{"compound": "PX-phase lead titanium oxide", "system": "(100) face", "method": "r2SCAN+rVV10", "surface energy γ [J m⁻²]": 0.73}
{"compound": "HfN on 2.5 nm HfO2 and 0.5 nm SiO2, oxygen plane with 3 C, contact plane with 2 Ta and 2 W, second plane with 1 C", "method": "Tsu-Esaki tunnelling with the PBEsol/HSE06 barrier and PBEsol band mass", "log10 of the gate leakage current density [A/cm²]": -6.48}
{"compound": "monoclinic Ca3H2La8N9", "space_group": "C2/m", "system": "(401) face", "method": "r2SCAN+rVV10", "workfunction [eV]": 2.16}
{"compound": "rhombohedral As2NpPu", "space_group": "R-3m", "method": "DFT-r2SCAN", "E_form [eV atom⁻¹]": -1.44}